At the LAK + Landauer transport level, the Σ9 (221)[1-10] symmetric tilt CSL boundary in a bicrystal of CsCl-type NiAl with boron in interstitial boundary sites (4.06 at/nm² of solute) (remark: the same calculation in r2SCAN missed its lab check on pure metals' clean boundaries; a lower structure may exist; the solute changed the boundary's structure; may not be converged) shows an additional specific resistance due to the solute of 0.35 fΩ m², an areal resistance of 1.53 fΩ m², a mean electron reflectivity of 61.8 % and a G/A (Landauer) of 0.4039 ×10¹⁵ S/m².
According to r2SCAN + Landauer transport, W at the coherent Σ3 (112)[1-10] twin STGB of Mo (bcc) (solute in place of Mo, solute density per area 2.74 nm⁻²) (remark: this method missed its lab check on pure metals' clean boundaries; the solute hardly binds there; the solute's site lies off the boundary plane; may not be converged) has an additional specific resistance due to the solute of 0.011 fΩ m², an areal resistance of 0.671 fΩ m², a mean electron reflectivity of 44.6 % and a G/A (Landauer) of 0.6646 ×10¹⁵ S/m².
At the LAK + Landauer transport level, grain-boundary N in fcc Cu (Σ13 symmetric tilt, plane (431), axis [-111]) (interstitial impurity, 1.02 impurity atoms per nm²) (remark: the same calculation in r2SCAN missed its lab check on pure metals' clean boundaries; the solute changed the boundary's structure; may not be converged) shows an additional specific resistance due to the solute of 0.123 fΩ m², an areal resistance of 0.270 fΩ m², a mean electron reflectivity of 23.8 % and a G/A (Landauer) of 0.8811 ×10¹⁵ S/m².
According to LAK + Landauer transport, interstitial oxygen at an asymmetric 70° grain boundary in hexagonal close-packed ruthenium, boundary planes (10 -6 -4 1)/(8 -6 -2 -9) (MLIP stability rank 115/137 (rank 1 most stable), solute coverage 0.99 atoms/nm²) (remark: the same calculation in r2SCAN missed its lab check on pure metals' clean boundaries) has an additional specific resistance due to the solute of 0.071 fΩ m², an areal resistance of 0.836 fΩ m², an average electron reflection coefficient, incident from the (10 -6 -4 1) grain of 54.1 %, an average electron reflection coefficient, incident from the (8 -6 -2 -9) grain of 59.6 % and a G/A (Landauer) of 0.6809 ×10¹⁵ S/m².